- La2WO6 in P2_1/c, no. 14, neutral vacancy on the lanthanum sublattice (V_La), 36 atoms/cell: DFT-HSE06 calculated widest gap near the Fermi level 2.444 eV, calculated gap between filled and empty levels 2.444 eV, largest spin moment on one atom 0.771 μB
- Rh8PbGe5Si2 in P1, close pair: DFT-r2SCAN shortest distance between the two Pb atoms 3.145 Å